Compound & System & Theory & Remark & Adsorption energy (negative if bound) [eV] \\
\hline
adsorbed GaCl₃ on TMS-capped α-cristobalite SiO₂(101), 2.4 O-TMS/nm² and 2.4 OH/nm² & coverage 0.61 per nm², intact & HSE06-D3//r2SCAN+rVV10 & not checked against measurements; distant slab atoms move, so it may depend on the cell's size; one of several forms of this termination; counts from the monomer, though the vapour can be largely dimers & -1.23 \\